DFT results

At the PBEsol level, a (11-20)-oriented surface of In2NSb [R3m, No. 160] (5.8 Å film) shows a density of states within about 0.2 eV of the Fermi level of 0.222 states/eV per atom.

At the r²SCAN level, a neutral missing indium atom (site 1 of 6) in In6GaAs7 [P1, No. 1] (28-atom cell, from the pure elements) (remark: doubtful: it includes the strain energy of another functional's geometry) shows a formation energy of 3.80 eV.